Simulation summary

- NaClO<sub>4</sub>·2H<sub>2</sub>O (#2): r2SCAN and r2SCAN+rVV10 ε<sub>s</sub> 4.8
- BaMo<sub>2</sub>TeO<sub>9</sub> (#4): DFT-r2SCAN ε<sub>s</sub> 20.8
- La2Zr2O7 (C2/m): DFT-r2SCAN ε<sub>s</sub> 11.9 [expt.: La2Zr2O7 (Fd-3m): static permittivity 25 (ceramic)]
- Ca<sub>5</sub>Ge<sub>3</sub>O<sub>11</sub> (#2): DFT-r2SCAN ε<sub>s</sub> 11.0
- yttrium disilicate (#11): DFT-r2SCAN ε<sub>s</sub> 9.3
- lithium hexafluoroarsenate (#148): DFT-r2SCAN ε<sub>s</sub> 5.1
- cadmium pyrophosphate (#2): DFT-r2SCAN ε<sub>s</sub> 8.9
- BaGe<sub>2</sub>As<sub>2</sub> (#105): r2SCAN and r2SCAN+rVV10 ε<sub>s</sub> 19.3
- InGeNbO6 (P42nm): DFT-r2SCAN ε<sub>s</sub> 22.2
- Ba(AsF<sub>6</sub>)F (#2): DFT-r2SCAN ε<sub>s</sub> 7.3
- barium silver telluride BaAg<sub>2</sub>Te<sub>2</sub> (#62): r2SCAN and r2SCAN+rVV10 ε<sub>s</sub> 16.0
- C<sub>16</sub>H<sub>6</sub>O<sub>8</sub>Pb<sub>2</sub> (#12): r2SCAN and r2SCAN+rVV10 ε<sub>s</sub> 7.8
- cesium sodium aluminum fluoride Cs<sub>2</sub>NaAl<sub>3</sub>F<sub>12</sub> (#166): DFT-r2SCAN ε<sub>s</sub> 7.0
- Mg3Si2O5(OH)4 (P31m): r2SCAN and r2SCAN+rVV10 ε<sub>s</sub> 5.3 [expt.: Mg3Si2O5(OH)4 (serpentine): static permittivity 11.48 (natural mineral)]
- potassium terbium copper sulfide KTb<sub>2</sub>CuS<sub>4</sub> (#63): DFT-r2SCAN ε<sub>s</sub> 14.1
- Li6MoN4 (P42/nmc): DFT-r2SCAN ε<sub>s</sub> 9.8
- zinc indium vanadium fluoride ZnInVF<sub>6</sub> (#5): r2SCAN+U and HSE06 ε<sub>s</sub> 14.3
- Cu<sub>5</sub>O<sub>2</sub>(AsO<sub>4</sub>)<sub>2</sub> (#2): r2SCAN and HSE06 ε<sub>s</sub> 9.5
- antifluorite potassium hexachloroplatinate: r2SCAN and r2SCAN+rVV10 (remark: has imaginary modes) ε<sub>s</sub> 6.6
- copper cobalt oxide CuCoO<sub>3</sub> (#148): r2SCAN+U and HSE06 ε<sub>s</sub> 13.9
- Cs3Ho2Br9 (R-3c): r2SCAN and r2SCAN+rVV10 ε<sub>s</sub> 6.8
- cobalt antimony sulfide (#198): DFT-r2SCAN ε<sub>s</sub> 26.7
- delta-yttrium sulfide (#11): DFT-r2SCAN ε<sub>s</sub> 15.1
- RbBSe3 (P21/c): r2SCAN and r2SCAN+rVV10 ε<sub>s</sub> 7.4